With PBEsol on HSE06 geometries, we obtain for the model's 26 Al atoms bonded to five O in the amorphous Al2O3 in a stack of amorphous In3GaZn2O8 capped with amorphous Al2O3 (remark: atoms' shifts narrowly missed their lab check; one small model of the interface; the frozen core made Al's shifts 12% off in test molecules) a mean initial-state Al 2p BE shift vs. the mean line inside the a-Al2O3 of 0.09 eV, a min. initial-state Al 2p CLS (vs. a-Al2O3 interior average) of -0.81 eV and a highest Al 2p core-level BE shift excluding final-state effects, referenced to the mean line inside the amorphous Al2O3 of 0.77 eV.
Calculations on the model's 2 Al atoms bonded to eight Ti in the electrode in a stack of m-phase HfO2(001) contacted on both sides by Ti3AlC(001) with PBEsol on r²SCAN geometries (remark: atoms' shifts narrowly missed their lab check; one small model of the interface; the stack's own moments are left out; the frozen core made Al's shifts 12% off in test molecules) yield a mean Al 2p binding energy minus its electrode-interior mean in the initial-state picture of -0.31 eV, a lower end of the range of initial-state Al 2p XPS shifts relative to the mean line within the electrode of -0.32 eV and a maximum Al 2p initial-state CLS with respect to the average line position in the electrode interior of -0.30 eV.
Calculations on the model's 23 Al atoms bonded to five O in the amorphous Al2O3 in a stack of Al2O3 on Si(001) with PBEsol on HSE06 geometries (remark: atoms' shifts narrowly missed their lab check; one small model of the interface; the frozen core made Al's shifts 12% off in test molecules) yield a mean initial-state Al 2p BE shift vs. the mean line inside the a-Al2O3 of 0.09 eV, a min. initial-state Al 2p CLS (vs. a-Al2O3 interior average) of -0.55 eV and a highest Al 2p core-level BE shift excluding final-state effects, referenced to the mean line inside the amorphous Al2O3 of 1.29 eV.
Calculations on the model's 7 Al atoms bonded to six O in the amorphous Al2O3 in a stack of a-Al2O3 between two TiN(001) contacts (5.2 extra O/nm²) with PBEsol on r²SCAN geometries (remark: atoms' shifts narrowly missed their lab check; one small model of the interface; the stack has a lower, rebuilt form; the shift's zero is unsure by a few tenths of an eV; the frozen core made Al's shifts 12% off in test molecules) yield an avg. initial-state Al 2p BE shift vs. the mean BE in a-Al2O3, 3–5.5 Å from the metal of -0.13 eV, a minimum Al 2p initial-state CLS with respect to the average line position 3–5.5 Å from the metal in a-Al2O3 of -0.66 eV and a maximum initial-state contribution to the Al 2p binding-energy shift, measured from the mean line 3 to 5.5 Å into the amorphous Al2O3 from the metal of 0.44 eV.
With PBEsol on HSE06+D3(BJ) geometries, we obtain for the model's 9 Al atoms bonded to six O in the amorphous Al2O3 in a stack of amorphous Al2O3/monolayer MoS2 stack (remark: atoms' shifts narrowly missed their lab check; one small model of the interface; the frozen core made Al's shifts 12% off in test molecules) a mean initial-state Al 2p BE shift vs. the mean line inside the a-Al2O3 of 0.00 eV, a min. initial-state Al 2p CLS (vs. a-Al2O3 interior average) of -0.52 eV and a highest Al 2p core-level BE shift excluding final-state effects, referenced to the mean line inside the amorphous Al2O3 of 0.44 eV.
With PBEsol on HSE06 geometries, we obtain for the model's 2 Al atoms bonded to six O in the amorphous Al2O3 in a stack of amorphous Si3N4 capped with amorphous Al2O3 (remark: atoms' shifts narrowly missed their lab check; one small model of the interface; the frozen core made Al's shifts 12% off in test molecules) a mean initial-state Al 2p BE shift vs. the mean line inside the a-Al2O3 of 0.34 eV, a min. initial-state Al 2p CLS (vs. a-Al2O3 interior average) of 0.11 eV and a highest Al 2p core-level BE shift excluding final-state effects, referenced to the mean line inside the amorphous Al2O3 of 0.57 eV.
Calculations on the model's 3 Al atoms bonded to six O in the amorphous Al2O3 in a stack of Al2O3/Al0.25Ga0.75N(0001) with PBEsol on HSE06 geometries (remark: atoms' shifts narrowly missed their lab check; one small model of the interface; the glass has partly ordered; the frozen core made Al's shifts 12% off in test molecules; includes this model's interface dipole) yield a mean initial-state Al 2p binding energy shift relative to the average in the Al0.25Ga0.75N interior of 0.33 eV, a minimum Al 2p binding-energy shift in the initial-state approximation, referenced to the mean line inside the Al0.25Ga0.75N of 0.00 eV and a maximum initial-state chemical shift of the Al 2p binding energy from its average inside the Al0.25Ga0.75N of 0.85 eV.
With PBEsol on HSE06 geometries, we obtain for the model's 40 Al atoms bonded to four N in the Al0.5Ga0.5N in a stack of Al0.5Ga0.5N grown pseudomorphically on GaN(0001) (remark: atoms' shifts narrowly missed their lab check; one small model of the interface; the alloy is an ordered stand-in; the frozen core made Al's shifts 12% off in test molecules) a mean initial-state Al 2p binding energy shift relative to the average in the Al0.5Ga0.5N interior of 0.00 eV, a minimum Al 2p binding-energy shift in the initial-state approximation, referenced to the mean line inside the Al0.5Ga0.5N of -0.08 eV and a maximum initial-state chemical shift of the Al 2p binding energy from its average inside the Al0.5Ga0.5N of 0.09 eV.